Calculated properties

Ru (P63/mmc), defect pair of titanium and off-center chlorine, each replacing one ruthenium atom,, separated by 2.29 Å, their lattice sites by 2.71 Å, 4 host atoms adjacent to both, 6 Ru around Cl, 96-site supercell / DFT (r2SCAN) / change in total relaxation volume on association of the two defects -0.6 Å^3 / maximum displacement d_max of the host atoms 0.10 Å / q_Bader(Ti) 1.41 e / shortest Ti-Ru interatomic distance 2.59 Å / Ti off-site displacement 0.17 Å / q_Bader(Cl) -0.59 e
Mo (Im-3m), Ti-B pair (Ti on Mo's site and interstitial B), 108-site supercell, 4.81 Å apart, sharing 1 host neighbour, B beside 6 Mo / DFT (r2SCAN) / change in total relaxation volume on association of the two defects 0.0 Å^3 / maximum displacement d_max of the host atoms 0.43 Å / q_Bader(Ti) 1.23 e / shortest Ti-Mo interatomic distance 2.71 Å / Ti off-site displacement 0.10 Å / q_Bader(B) -1.00 e